Computed values

compound, case, method, remark, result
OH⁻ attack on Si(OH)₃-F in water leading to Si–F cleavage, "6 further explicit waters, etchant at 1 mol/L, associative path", r²SCAN-D4/SMD//B3LYP-D4, this method missed its lab check; the change with temperature is unreliable, common logarithm of the transition-state theory (TST) rate per bond per second in 1 molar etchant at 80 °C 4.6
the aqueous cleavage of the Si-H bond of SiH(OH)2-H by F⁻, "3 further explicit waters, etchant at 1 mol/L, associative path", ωB97M-V/C-PCM//B3LYP-D4, this method missed its lab check; the change with temperature is unreliable, common logarithm of the transition-state theory (TST) rate per bond per second in 1 molar etchant at 80 °C 1.9
Hf–O bond cleavage of the Hf(OH)₃–OAl(OH)₂(H₂O) cluster (a doped/mixed HfO₂ model) by OH⁻ in water, "3 further explicit waters, etchant at 1 mol/L, hydrolysis", ωB97M-V/C-PCM//B3LYP-D4, "this method missed its lab check; the change with temperature is unreliable; the metal has fewer neighbors than in many solids, so may react far more easily than its film; the metal may hold too few waters; ωB97M-V's barriers on metals are below measured ones; forms with a further bridge, which can be much lower, were left out", common logarithm of the transition-state theory (TST) rate per bond per second in 1 molar etchant at 80 °C 6.9
the aqueous cleavage of the Ge-O bond of Ge(OH)3-OGe(OH)3 (a cluster model of GeO2) by F⁻, "no further explicit waters, etchant at 1 mol/L, associative path", LC-ωPBE-D3(BJ)/SMD//B3LYP-D4, this method missed its lab check; the change with temperature is unreliable; the vibrations don't confirm a saddle; with so few waters the barrier may be far off, common logarithm of the transition-state theory (TST) rate per bond per second in 1 molar etchant at 80 °C 3.6
the aqueous cleavage of the Si-N bond of Si(OH)2F-NHSiH3 (a cluster model of silicon nitride) by two HF, "3 further explicit waters, etchant at 1 mol/L, its parts already together, associative path", DLPNO-CCSD(T)/CBS//B3LYP-D4 plus ωB97M-V/SMD solvation, this method missed its lab check; the change with temperature is unreliable; ωB97M-V's Si-N barriers are far below those from measured etch rates, "log10 k (Eyring, per bond, k in s⁻¹, 80 °C, 1 M preassociated etchant) 4.6"
cleavage of the Ti–O bond by H₂SO₄ in water for the Ti(OH)₃-OTi(OH)₃ cluster model of TiO₂, "3 further explicit waters, etchant at 1 mol/L, its parts already together, a path on which the metal first binds the new group", ωB97M-V/SMD//B3LYP-D4, "this method missed its lab check; the change with temperature is unreliable; the metal has fewer neighbors than in many solids, so may react far more easily than its film; the metal may hold too few waters; ωB97M-V's barriers on metals are below measured ones; forms with a further bridge, which can be much lower, were left out", "log10 k (Eyring, per bond, k in s⁻¹, 80 °C, 1 M preassociated etchant) 7.0; largest free energy barrier at 160 °C measured from the reactants or any preceding minimum 42.7 kJ mol⁻¹; log10 k (Eyring, per bond, k in s⁻¹, 160 °C, 1 M preassociated etchant) 7.8"
oxidation of the Si-Si bond in the silicon cluster model SiHF₂-SiH₃ by aqueous H₂O₂/HCl, "3 further explicit waters, etchant at 1 mol/L, its parts already together, multistep oxidation", DLPNO-CCSD(T)/CBS//B3LYP-D4 plus ωB97M-V/SMD solvation, this method missed its lab check; the change with temperature is unreliable, "log10 k (Eyring, per bond, k in s⁻¹, 80 °C, 1 M preassociated etchant) -0.2"
cleavage of the Y–O bond by HCl in water for the Y(OH)₂(H₂O)-OY(OH)₂(H₂O) cluster model of Y₂O₃, "3 further explicit waters, etchant at 1 mol/L, its parts already together, a path on which the metal first binds the new group", PBE0-D3(BJ)/SMD//B3LYP-D4, "this method missed its lab check; the change with temperature is unreliable; the metal has fewer neighbors than in many solids, so may react far more easily than its film; the metal may hold too few waters; ωB97M-V's barriers on metals are below measured ones; forms with a further bridge, which can be much lower, were left out", "log10 k (Eyring, per bond, k in s⁻¹, 80 °C, 1 M preassociated etchant) 6.0"
the aqueous cleavage of the Si-P bond of SiH2(OH)-PH2 (a cluster model of phosphorus-doped silicon) by NH2O⁻, "3 further explicit waters, etchant at 1 mol/L, associative path", r²SCAN-D4/SMD//B3LYP-D4, this method missed its lab check; the change with temperature is unreliable, common logarithm of the transition-state theory (TST) rate per bond per second in 1 molar etchant at 80 °C 7.9
bond-breaking attack by two HF on the Si–C bond of the low-k SiOCH model cluster Si(OH)₂F–CH₃ in water, "3 further explicit waters, etchant at 1 mol/L, its parts already together, associative path", ωB97M-V/C-PCM//B3LYP-D4, "this method missed its lab check; the change with temperature is unreliable; B3LYP-D4 and ωB97M-V disagree, so the saddle may be misplaced", "log10 k (Eyring, per bond, k in s⁻¹, 80 °C, 1 M preassociated etchant) -9.9"
"In-O bond cleavage of the In(OH)₂(H₂O)-OZn(OH)(H₂O)₂ cluster for an oxide of In, Ga, Zn or Sn such as IGZO or ITO, by H₃PO₄ in aqueous solution", "3 further explicit waters, etchant at 1 mol/L, a path on which the metal first binds the new group", PBE0-D3(BJ)/SMD//B3LYP-D4, "this method missed its lab check; the change with temperature is unreliable; the metal has fewer neighbors than in many solids, so may react far more easily than its film; the metal may hold too few waters; ωB97M-V's barriers on metals are below measured ones; forms with a further bridge, which can be much lower, were left out", common logarithm of the transition-state theory (TST) rate per bond per second in 1 molar etchant at 80 °C 8.6; common logarithm of the transition-state theory (TST) rate per bond per second in 1 molar etchant at 160 °C 9.4
the aqueous cleavage of the Si-N bond of Si(NHSiH3)2(NH2)-NHSiH3 (a cluster model of silicon nitride) by HO2⁻ (keeping its O-O bond), "3 further explicit waters, etchant at 1 mol/L, associative path", r²SCAN-D4/SMD//B3LYP-D4, this method missed its lab check; the change with temperature is unreliable; ωB97M-V's Si-N barriers are far below those from measured etch rates, common logarithm of the transition-state theory (TST) rate per bond per second in 1 molar etchant at 80 °C 4.6
the aqueous cleavage of the Ti-O bond of Ti(OH)3-OTi(OH)3 (a cluster model of TiO2) by water (helped by NH3), "3 further explicit waters, etchant at 1 mol/L, hydrolysis", LC-ωPBE-D3(BJ)/SMD//B3LYP-D4, "this method missed its lab check; B3LYP-D4 and ωB97M-V disagree, so the saddle may be misplaced; the metal has fewer neighbors than in many solids, so may react far more easily than its film; the metal may hold too few waters; ωB97M-V's barriers on metals are below measured ones; forms with a further bridge, which can be much lower, were left out", common logarithm of the transition-state theory (TST) rate per bond per second in 1 molar etchant at 25 °C 6.1
hydrolytic cleavage of the silicon–oxygen bond of the SiO₂ model compound Si(OH)F₂-OSiH₃ by H2O in an aqueous medium, "6 further explicit waters, in pure water, associative path", LC-ωPBE-D3(BJ)/SMD//B3LYP-D4, this method missed its lab check; the change with temperature is unreliable, lg(k/s⁻¹) per bond from Eyring theory in pure H2O at 80 °C 6.5; lg(k/s⁻¹) per bond from Eyring theory in pure H2O at 160 °C 6.0
reaction in which HO₂⁻ in water oxidizes the silicon–silicon bond of the Si model cluster SiH₂(SiH₃)-SiH₃, "4 further explicit waters, etchant at 1 mol/L, multistep oxidation", r²SCAN-D4/SMD//B3LYP-D4, this method missed its lab check; the change with temperature is unreliable, common logarithm of the transition-state theory (TST) rate per bond per second in 1 molar etchant at 80 °C 6.3
"aqueous cleavage of the Ga-O bond of Ga(OH)2(H2O)-OSn(OH)3 (a cluster model of an oxide of In, Ga, Zn or Sn, such as IGZO or ITO) by oxalic acid", "3 further explicit waters, etchant at 1 mol/L, a path on which the metal first binds the new group", PBE0-D3(BJ)/SMD//B3LYP-D4, "this method missed its lab check; the change with temperature is unreliable; the metal has fewer neighbors than in many solids, so may react far more easily than its film; the metal may hold too few waters; ωB97M-V's barriers on metals are below measured ones; forms with a further bridge, which can be much lower, were left out", common logarithm of the transition-state theory (TST) rate per bond per second in 1 molar etchant at 80 °C 5.8
the aqueous cleavage of the Ge-Ge bond of GeH(GeH3)2-GeH3 (a cluster model of germanium) by HF2⁻ with NH4⁺, "3 further explicit waters, etchant at 1 mol/L, its parts already together, direct path with no adduct", PBE0-D3(BJ)/SMD//B3LYP-D4, "this method missed its lab check; the change with temperature is unreliable; rough, as its top isn't a saddle; ωB97M-V's barriers for Ge and SiGe are far above those from measured etch rates", "log10 k (Eyring, per bond, k in s⁻¹, 80 °C, 1 M preassociated etchant) -12.7"
the aqueous cleavage of the W-O bond of WO2(OH)-OWO2OH (a cluster model of WO3) by NH2OH (by its O), "3 further explicit waters, etchant at 1 mol/L, a path on which the metal first binds the new group", PBE0-D3(BJ)/SMD//B3LYP-D4, "this method missed its lab check; the change with temperature is unreliable; the metal has fewer neighbors than in many solids, so may react far more easily than its film; the metal may hold too few waters; ωB97M-V's barriers on metals are below measured ones; forms with a further bridge, which can be much lower, were left out", common logarithm of the transition-state theory (TST) rate per bond per second in 1 molar etchant at 80 °C 7.0
oxidation by aqueous H₂O₂ plus HCl of the Si-Si back bond of SiF₂-Si on an edge of an H-capped Si10 cluster ((100) model), "3 further explicit waters, etchant at 1 mol/L, its parts already together, multistep oxidation", ωB97M-V/C-PCM//B3LYP-D4, this method missed its lab check; the change with temperature is unreliable, "log10 k (Eyring, per bond, k in s⁻¹, 80 °C, 1 M preassociated etchant) -2.0"
aqueous cleavage of the Si-O bond of Si(OH)3-OAs(OH)2 (a cluster model of arsenic-doped oxide) by HF2⁻ with NH4⁺, "3 further explicit waters, etchant at 1 mol/L, its parts already together, associative path", PBE0-D3(BJ)/SMD//B3LYP-D4, this method missed its lab check; the change with temperature is unreliable, "log10 k (Eyring, per bond, k in s⁻¹, 80 °C, 1 M preassociated etchant) 4.7"
the aqueous oxidation of the Ge-Si bond of Ge(SiH3)(OH)2-SiH3 (a cluster model of SiGe) by H2O2, "1 further explicit water, etchant at 1 mol/L, multistep oxidation", ωB97M-V/SMD//B3LYP-D4, this method missed its lab check; ωB97M-V's barriers for Ge and SiGe are far above those from measured etch rates, "common logarithm of the transition-state theory (TST) rate per bond per second in 1 molar etchant at 25 °C -3.0; log10 of the bimolecular Eyring rate constant per bond (L mol⁻¹ s⁻¹, 25 °C, dilute limit) -3.0"
the aqueous cleavage of the Zr-O bond of Zr(OH)3-OZr(OH)3 (a cluster model of ZrO2) by HF, "6 further explicit waters, etchant at 1 mol/L, a path on which the metal first binds the new group", r²SCAN-D4/SMD//B3LYP-D4, "this method missed its lab check; the change with temperature is unreliable; the vibrations don't confirm a saddle; the metal has fewer neighbors than in many solids, so may react far more easily than its film; the metal may hold too few waters; ωB97M-V's barriers on metals are below measured ones; forms with a further bridge, which can be much lower, were left out", common logarithm of the transition-state theory (TST) rate per bond per second in 1 molar etchant at 80 °C 6.8
oxidation of the Si-Si bond in the silicon cluster model SiH(SiH₃)(OH)-SiH₃ by aqueous H₂O₂/NH₃, "3 further explicit waters, etchant at 1 mol/L, its parts already together, multistep oxidation", ωB97M-V/C-PCM//B3LYP-D4, this method missed its lab check; the change with temperature is unreliable, "log10 k (Eyring, per bond, k in s⁻¹, 80 °C, 1 M preassociated etchant) 3.7"
In–O scission reaction between HCl and a water-solvated indium silicate cluster (In(OH)₂(H₂O)-OSi(OH)₃), "3 further explicit waters, etchant at 1 mol/L, its parts already together, a path on which the metal first binds the new group", LC-ωPBE-D3(BJ)/SMD//B3LYP-D4, "this method missed its lab check; the change with temperature is unreliable; the metal has fewer neighbors than in many solids, so may react far more easily than its film; the metal may hold too few waters; ωB97M-V's barriers on metals are below measured ones; forms with a further bridge, which can be much lower, were left out", "log10 k (Eyring, per bond, k in s⁻¹, 80 °C, 1 M preassociated etchant) 8.4"